Formula & Case & Theory & Remark & Result \\
\hline
HfO$_{2}$ (polar orthorhombic, No. 29) doped with Sc and V on 6.25% and 6.25% of the cation sites respectively & fully relaxed at zero stress, one Hf$_{28}$Sc$_{2}$V$_{2}$O$_{64}$ special quasirandom structure, uniform switching path that exchanges the polar and spacer layers & r²SCAN+rVV10 & - & average anion displacement relative to the cations 0.494 angstrom; effective anion charge averaged over the switching path -1.92 e \\
am-HfO$_{2}$ with a surface OH concentration of 6.7 per nm² & C atom (bonded to 3 H and Al) of intact adsorbed AlMeCl2, coverage 0.84 × 10¹⁴ cm⁻² & PBEsol ΔSCF on r²SCAN+rVV10 geometries & its lab check passed, but had no case like this; one small patch, and a learned potential made the glass; partly dissociated, with a bond stretched by over 18% & C 1s binding energy (referenced to the vacuum level of the adsorbate-free surface, calibrated to one measured line) 287.62 eV \\